First-principles data

When orthorhombic Y₂Mg in #63 is calculated with r2SCAN, the volume is 29.5 Å³ per atom.

When monoclinic Li₄PdPuO₆ in #5 is calculated with r2SCAN+U, the volume is 10.2 Å³ per atom.

We ran r2SCAN on orthorhombic LuMnPO in #26 and found that its volume is 17.4 Å³ per atom.

We ran r2SCAN on monoclinic ScTi₂Pd₈ in #12 and found that its volume is 15.4 Å³ per atom.

When Cs3TmAc2Se6 in C2/m is calculated with r2SCAN+rVV10, the volume is 35.7 Å³ per atom.

When tetragonal CaMgPd₂ in #123 is calculated with r2SCAN, the volume is 18.5 Å³ per atom.

When monoclinic RbPt₃AlO₈ in #8 is calculated with r2SCAN, the volume is 11.9 Å³ per atom.

When tetragonal Y₂RuGa₄Ge₂ in #139 is calculated with r2SCAN, the volume is 19.4 Å³ per atom.